Calculated properties

PBEsol on r²SCAN geometries run on tetragonal tungsten disilicide (WSi2) [#139], Cd incorporated on the W sublattice (remark: not checked against measurements; may not be converged with the cell's size) finished: solution energy of Cd relative to bulk Cd and bulk W = 4.68 eV
r2SCAN meta-GGA run on one excess Hf atom in hydrogenated a-SiN at 20 at.% H, charge +3, Fermi level at the gap centre, ⟨lowest-energy site⟩ averaged over the simulation cells (remark: not checked against measurements; the glass is a bond-switching model; the guest binds to a flaw of the glass in some cells) finished: E_sol (ref. bulk Hf) = 2.92 eV, formation energy with μ_Hf set to the energy of an isolated Hf atom = -3.45 eV